{"compound": "amorphous In-Ga-Zn oxide (In:Ga:Zn = 3:1:1)", "system": "In atom (bonded to 5 O; 3.24 Å from the defect) at interstitial H (charge -1; as H on metal; nearest metals Zn at 1.7 Å, In at 1.8 Å, Zn at 2.8 Å, Ga at 3.1 Å and In at 3.2 Å)", "method": "HSE06 on r2SCAN geometries", "remark": "such values missed their lab check, which had only other elements; a learned potential made the glass; usually not the lowest form at this charge", "¹¹⁵In NQCC (C_Q) [MHz]": -227}
{"compound": "amorphous multicomponent oxide with In, Ga and Zn cations in a mole ratio of 2:3:1", "system": "In atom (bonded to 5 O; to 6 O without the defect; 2.46 Å from the defect) at an O vacancy (charge +2; the missing O was bonded to 2 In and 2 Ga; nearest metals Ga at 2.4 Å, In at 2.5 Å, Ga at 2.6 Å, In at 2.9 Å and In at 3.6 Å)", "method": "LAK on r2SCAN geometries", "remark": "such values missed their lab check, which had only other elements; a learned potential made the glass", "¹¹⁵In NQCC (C_Q) [MHz]": 180}
{"compound": "amorphous In-Ga-O with In:Ga = 1:1", "system": "In atom (bonded to 5 O at 2.07 to 2.25 Å) (the lower in coupling of 2 such), non-defective cell, melt-quench realization 8", "method": "r²SCAN", "remark": "such values missed their lab check, which had only other elements; a learned potential made the glass; the sign means little, as η is near 1", "¹¹⁵In NQCC (C_Q) [MHz]": 260, "EFG asymmetry parameter η": 0.97}
{"compound": "amorphous multicomponent oxide with In, Ga and Zn cations in a mole ratio of 3:1:2", "system": "In atom (with a share of the trapped electrons; neighbours O at 2.17, 2.18, 2.19 and 2.20 Å; H at 2.41 Å; nearest metal Ga at 2.71 Å; 2.07 Å from the defect) at an O vacancy with one H 2.3 Å away (charge -1; as H on metal; the missing O was bonded to 3 In and 1 Ga; the metals nearest to the vacant site are Ga at 1.8 Å, In at 2.1 Å, In at 2.3 Å, In at 2.7 Å and Zn at 3.0 Å)", "method": "LAK on r2SCAN geometries", "remark": "such values missed their lab check, which had only other elements; a learned potential made the glass; the structure isn't a minimum in HSE06; it may ionize in a larger cell; metals trap two of the electrons, and in HSE06 such forms are almost never as stable as charge +1", "¹¹⁵In NQCC (C_Q) [MHz]": 215, "EFG asymmetry parameter η": 0.78}
{"compound": "amorphous In-Ga oxide (In:Ga = 3:1)", "system": "In atom (bonded to 5 O; 3.47 Å from the defect) at an O vacancy (charge +2; the missing O was bonded to 4 In; nearest metals In at 2.5 Å, In at 2.6 Å, In at 2.7 Å, In at 2.8 Å and Ga at 2.9 Å)", "method": "HSE06 on r2SCAN geometries", "remark": "such values missed their lab check, which had only other elements; a learned potential made the glass", "¹¹⁵In NQCC (C_Q) [MHz]": -152}
{"compound": "a-In2O3", "system": "In atom (neighbours O at 2.08, 2.11, 2.14 and 2.33 Å; H at 1.81 Å; nearest metal In at 3.28 Å; 1.81 Å from the defect) at an O vacancy holding two H (charge 0; as two H on metals; the missing O was bonded to 4 In; nearest metals In at 2.0 Å, In at 2.2 Å, In at 2.3 Å, In at 2.4 Å and In at 3.3 Å)", "method": "r²SCAN", "remark": "such values missed their lab check, which had only other elements; a learned potential made the glass", "¹¹⁵In NQCC (C_Q) [MHz]": -267, "EFG asymmetry parameter η": 0.24}
{"compound": "amorphous multicomponent oxide with In, Ga and Zn cations in a mole ratio of 3:2:1", "system": "In atom (bonded to 5 O at 2.10 to 2.31 Å), non-defective cell, melt-quench realization 5", "method": "HSE06 on r2SCAN geometries", "remark": "such values missed their lab check, which had only other elements; a learned potential made the glass", "¹¹⁵In NQCC (C_Q) [MHz]": -179}
{"compound": "amorphous In-Zn-O with In:Zn = 2:1", "system": "In atom (bonded to 6 O at 2.07 to 2.30 Å), non-defective cell, melt-quench realization 6", "method": "r²SCAN", "remark": "such values missed their lab check, which had only other elements; a learned potential made the glass; the sign means little, as η is near 1", "¹¹⁵In NQCC (C_Q) [MHz]": 143, "EFG asymmetry parameter η": 0.95}
{"compound": "amorphous multicomponent oxide with In, Ga and Zn cations in a mole ratio of 10:1:1", "system": "In atom (bonded to 5 O; 3.83 Å from the defect) at interstitial H (charge -1; as H on metal; nearest metals Ga at 1.6 Å, In at 2.9 Å, In at 3.1 Å, Zn at 3.2 Å and In at 3.3 Å)", "method": "LAK on r2SCAN geometries", "remark": "such values missed their lab check, which had only other elements; a learned potential made the glass; the structure isn't a minimum in HSE06; usually not the lowest form at this charge; the sign means little, as η is near 1", "¹¹⁵In NQCC (C_Q) [MHz]": -91}
{"compound": "amorphous In-Ga-O with In:Ga = 2:1", "system": "In atom (neighbours O at 2.11, 2.12, 2.16, 2.19, 2.29 and 2.35 Å; nearest metal Ga at 3.05 Å; 2.94 Å from the defect) at interstitial H (charge +1; as a hydroxyl; nearest metals Ga at 2.4 Å, Ga at 2.4 Å, Ga at 2.4 Å, In at 2.8 Å and In at 2.9 Å)", "method": "LAK on r2SCAN geometries", "remark": "such values missed their lab check, which had only other elements; a learned potential made the glass", "¹¹⁵In NQCC (C_Q) [MHz]": -138, "EFG asymmetry parameter η": 0.68}
{"compound": "amorphous In-Ga-O with In:Ga = 1:2", "system": "In atom (bonded to 5 O; 3.80 Å from the defect) at an O vacancy (charge +2; the missing O was bonded to 1 In and 2 Ga; nearest metals Ga at 2.4 Å, In at 2.5 Å, Ga at 2.5 Å, In at 3.1 Å and Ga at 3.6 Å)", "method": "HSE06 on r2SCAN geometries", "remark": "such values missed their lab check, which had only other elements; a learned potential made the glass; includes a lasting rearrangement of the glass", "¹¹⁵In NQCC (C_Q) [MHz]": -127}
{"compound": "amorphous In-Zn-O with In:Zn = 1:2", "system": "In atom (bonded to 5 O and 1 H; to 6 O without the defect; 2.06 Å from the defect) at an O vacancy holding one H (charge -1; as H on metal; the missing O was bonded to 2 In and 2 Zn; nearest metals Zn at 1.9 Å, In at 2.1 Å, Zn at 2.4 Å, In at 2.5 Å and Zn at 2.9 Å)", "method": "LAK on r2SCAN geometries", "remark": "such values missed their lab check, which had only other elements; a learned potential made the glass; it may ionize in a larger cell; metals trap two of the electrons, and in HSE06 such forms are almost never as stable as charge +1; includes a lasting rearrangement of the glass; the sign means little, as η is near 1", "¹¹⁵In NQCC (C_Q) [MHz]": 151}
{"compound": "amorphous multicomponent oxide with In, Ga and Zn cations in a mole ratio of 4:1:1", "system": "In atom (bonded to 5 O; to 6 O without the defect; 2.64 Å from the defect) at interstitial H (charge -1; as H on metal; nearest metals In at 1.8 Å, Zn at 2.0 Å, In at 2.6 Å, Ga at 3.0 Å and Ga at 3.2 Å)", "method": "LAK on r2SCAN geometries", "remark": "such values missed their lab check, which had only other elements; a learned potential made the glass; usually not the lowest form at this charge", "¹¹⁵In NQCC (C_Q) [MHz]": 328}
{"compound": "amorphous In-Zn-O with In:Zn = 5:1", "system": "In atom (bonded to 6 O; 2.73 Å from the defect) at interstitial H (charge +1; as a hydroxyl; nearest metals Zn at 2.5 Å, In at 2.6 Å, In at 2.7 Å, In at 2.9 Å and In at 3.1 Å)", "method": "HSE06 on r2SCAN geometries", "remark": "such values missed their lab check, which had only other elements; a learned potential made the glass", "¹¹⁵In NQCC (C_Q) [MHz]": 368}
{"compound": "InGaZnO4 quenched into the amorphous state at 270 K ps⁻¹", "system": "In atom (bonded to 6 O; 3.20 Å from the defect) at an O vacancy with one H 4.0 Å away (charge +1; as H on metal; the missing O was bonded to 1 In and 2 Zn; the metals nearest to the vacant site are Zn at 1.8 Å, In at 2.2 Å, Zn at 2.3 Å, In at 2.8 Å and Ga at 3.1 Å)", "method": "LAK on r2SCAN geometries", "remark": "such values missed their lab check, which had only other elements; a learned potential made the glass; includes a lasting rearrangement of the glass", "¹¹⁵In NQCC (C_Q) [MHz]": -109}
{"compound": "amorphous multicomponent oxide with In, Ga and Zn cations in a mole ratio of 2:1:1", "system": "In atom (bonded to 6 O; 3.27 Å from the defect) at interstitial H (charge +1; as a hydroxyl; nearest metals Zn at 2.5 Å, In at 2.5 Å, Ga at 2.7 Å, In at 2.7 Å and In at 2.9 Å)", "method": "LAK on r2SCAN geometries", "remark": "such values missed their lab check, which had only other elements; a learned potential made the glass; includes a lasting rearrangement of the glass", "¹¹⁵In NQCC (C_Q) [MHz]": 121}
{"compound": "amorphous In-Ga-Zn oxide (In:Ga:Zn = 1:2:1)", "system": "In atom (bonded to 5 O at 2.07 to 2.27 Å), defect-free, quenched sample 5", "method": "r²SCAN", "remark": "such values missed their lab check, which had only other elements; a learned potential made the glass", "¹¹⁵In NQCC (C_Q) [MHz]": 178, "EFG asymmetry parameter η": 0.49}
{"compound": "amorphous multicomponent oxide with In, Ga and Zn cations in a mole ratio of 1:4:1", "system": "In atom (bonded to 5 O; 3.48 Å from the defect) at an O vacancy holding one H (charge +1; as H on metal; the missing O was bonded to 1 In and 2 Ga; nearest metals Ga at 2.1 Å, In at 2.5 Å, Ga at 2.6 Å, Ga at 3.2 Å and Ga at 3.4 Å)", "method": "r²SCAN", "remark": "such values missed their lab check, which had only other elements; a learned potential made the glass", "¹¹⁵In NQCC (C_Q) [MHz]": -158, "EFG asymmetry parameter η": 0.80}
{"compound": "amorphous In-Ga oxide (In:Ga = 1:5)", "system": "In atom (bonded to 6 O; 2.83 Å from the defect) at interstitial H (charge -1; as H on metal; nearest metals Ga at 1.5 Å, Ga at 2.6 Å, Ga at 2.7 Å, In at 2.8 Å and Ga at 3.1 Å)", "method": "LAK on r2SCAN geometries", "remark": "such values missed their lab check, which had only other elements; a learned potential made the glass; usually not the lowest form at this charge; includes a lasting rearrangement of the glass", "¹¹⁵In NQCC (C_Q) [MHz]": -146}
{"compound": "amorphous In-Zn oxide (In:Zn = 1:3)", "system": "In atom (bonded to 5 O; 3.64 Å from the defect) at an O vacancy holding one H (charge +1; as H on metal; the missing O was bonded to 3 In and 1 Zn; nearest metals In at 2.0 Å, In at 2.3 Å, Zn at 2.6 Å, In at 2.7 Å and In at 3.6 Å)", "method": "r²SCAN", "remark": "such values missed their lab check, which had only other elements; a learned potential made the glass", "¹¹⁵In NQCC (C_Q) [MHz]": 311, "EFG asymmetry parameter η": 0.75}
{"compound": "amorphous multicomponent oxide with In, Ga and Zn cations in a mole ratio of 2:1:2", "system": "In atom (bonded to 5 O at 2.08 to 2.30 Å), non-defective cell, melt-quench realization 5", "method": "r²SCAN", "remark": "such values missed their lab check, which had only other elements; a learned potential made the glass", "¹¹⁵In NQCC (C_Q) [MHz]": 243, "EFG asymmetry parameter η": 0.56}
{"compound": "amorphous multicomponent oxide with In, Ga and Zn cations in a mole ratio of 4:2:3", "system": "In atom (bonded to 6 O; to 5 O without the defect; 2.79 Å from the defect) at interstitial H (charge -1; as a hydroxyl; nearest metals Zn at 2.4 Å, In at 2.7 Å, In at 2.8 Å, In at 2.8 Å and Ga at 3.4 Å)", "method": "HSE06 on r2SCAN geometries", "remark": "such values missed their lab check, which had only other elements; a learned potential made the glass; it may ionize in a larger cell; metals trap two of the electrons, and in HSE06 such forms are almost never as stable as charge +1; includes a lasting rearrangement of the glass", "¹¹⁵In NQCC (C_Q) [MHz]": -295}
{"compound": "amorphous multicomponent oxide with In, Ga and Zn cations in a mole ratio of 2:1:3", "system": "In atom (bonded to 5 O at 2.06 to 2.24 Å), non-defective cell, melt-quench realization 4", "method": "r²SCAN", "remark": "such values missed their lab check, which had only other elements; a learned potential made the glass", "¹¹⁵In NQCC (C_Q) [MHz]": -272, "EFG asymmetry parameter η": 0.26}
{"compound": "amorphous In-Zn oxide (In:Zn = 1:1)", "system": "In atom (bonded to 6 O at 2.16 to 2.21 Å), defect-free, quenched sample 6", "method": "r²SCAN", "remark": "such values missed their lab check, which had only other elements; a learned potential made the glass", "¹¹⁵In NQCC (C_Q) [MHz]": 175, "EFG asymmetry parameter η": 0.23}